DFT results

## PdAu₃Sn₆ (P3m1), -2.4% biaxial strain in the (0001) plane
DFT (r2SCAN) results
strain normal to the (0001) plane: 2.866 %

## B₃N₂As (R32), -0.75% biaxial strain in the (0001) plane
r2SCAN+rVV10 results
strain normal to the (0001) plane: 0.372 %

## ordered Mg₀.₂₅Cd₀.₇₅Se₀.₂₅Te₀.₇₅ (P3m1), -3.6% biaxial strain in the (0001) plane
hybrid DFT (HSE06) results
strain normal to the (0001) plane: 2.924 %

## palmierite-type Ba₃Nb₂O₈, +0.5% biaxial strain in the (0001) plane
DFT (r2SCAN) results
strain normal to the (0001) plane: -0.336 %

## ordered Cd₀.₆Mg₀.₄Te (R3m), +1.6% biaxial strain in the (0001) plane
DFT (r2SCAN) results
strain normal to the (0001) plane: -1.261 %

## CaCd2P2 (P-3m1), +2% biaxial strain in the (0001) plane
DFT-PBEsol results
strain normal to the (0001) plane: -1.369 %

## TiV₂CrC₄ (R3m), -0.75% biaxial strain in the (0001) plane
DFT (r2SCAN) results
strain normal to the (0001) plane: 0.446 %

## Be3N2 (P63/mmc), +1.5% biaxial strain in the (0001) plane
hybrid DFT (HSE06) results
strain normal to the (0001) plane: -0.511 %

## TiCo₇ (P6̄m2), +0.75% biaxial strain in the (0001) plane
DFT-PBEsol results
remark: doubtful
strain normal to the (0001) plane: -0.453 %

## Pd₃Co (P6₃/mmc), -0.75% biaxial strain in the (0001) plane
DFT-PBEsol results
strain normal to the (0001) plane: 0.633 %

## NiAg4Al5 (P3m1), -3% biaxial strain in the (0001) plane
DFT (r2SCAN) results
strain normal to the (0001) plane: 2.860 %

## C14 TiCr2 (P63/mmc), -1% biaxial strain in the (0001) plane
DFT (r2SCAN) results
strain normal to the (0001) plane: 1.044 %